r²SCAN+D3(BJ)-ATM predicts that nitrogen replacing oxygen in xenotime-type LaPO₄ (1 out of 24) has a net spin magnetisation per cell of 1 μ_B and a maximum local spin moment of 0.498 μ_B. GGA-PBE gives arsenic replacing oxygen in anatase-type SnO₂ (1 out of 20) a net spin magnetisation per cell of 1 μ_B and a maximum local spin moment of 0.400 μ_B. GGA-PBE predicts that a neutral S-on-Pb antisite in galena (PbS) [Fm-3m] (32-atom cell) has a net spin magnetisation per cell of 2 μ_B and a maximum local spin moment of 0.427 μ_B. LDA predicts that Zn substituting for Au in AuBr [P42/ncm] (under -1.6% of biaxial strain in the (001) plane, 1 in 16) (remark: doubtful: the moment doesn't fit the electron count, so bands are partly filled on this k-mesh) has a net spin magnetisation per cell of 0.848 μ_B and a maximum local spin moment of 0.173 μ_B. GGA-PBEsol gives a neutral gallium vacancy (site 1 of 3) in InGa₆AlN₈ [No. 111] (32-atom simulation cell) a net spin magnetisation per cell of 3 μ_B and a maximum local spin moment of 0.243 μ_B. r²SCAN predicts that a neutral lanthanum vacancy in A-La₂O₃ (30-atom simulation cell) has a net spin magnetisation per cell of 2.999 μ_B and a maximum local spin moment of 0.358 μ_B. LDA gives a neutral magnesium vacancy in MgAl₂SiO₆ [No. 164] (40-atom simulation cell) a net spin magnetisation per cell of 2 μ_B and a maximum local spin moment of 0.198 μ_B. vdW-DF-C09 predicts that a neutral hafnium vacancy (site 1 of 3) in Hf₃ZrSe₈ [No. 10] (24-atom simulation cell) (remark: doubtful) has a net spin magnetisation per cell of 0.005 μ_B.